HSE06 predicts that Co2 Mo1 Ti3 in P4/mmm, tetragonal has a calculated E_gap of 0.00 eV. PBEsol+DMFT predicts that Ge2 Ni1 Sr1 Zn1 in F222, orthorhombic has a largest screened d-shell local moment in the paramagnetic phase of 0.070 Bohr magnetons, a largest instantaneous d-electron local moment of 0.955 Bohr magnetons and a mass enhancement factor of 1.191. RS-DDH gives a Ti atom occupying a W lattice site (Ti_W) in wolframite-type MgWO4 in P2/c, monoclinic (substituted fraction x = 1/8) a calculated highest occupied to lowest unoccupied eigenvalue gap of 2.947 eV, a total spin moment per cell of 2 Bohr magnetons and a largest on-site spin moment of 0.826 Bohr magnetons. r2SCAN predicts that Hg substituting for Al (4-fold site) in BaPt2Al2 in Cmme (1 in 12) has a density of states within about 0.4 eV of the Fermi energy of 0.497 states/eV per atom.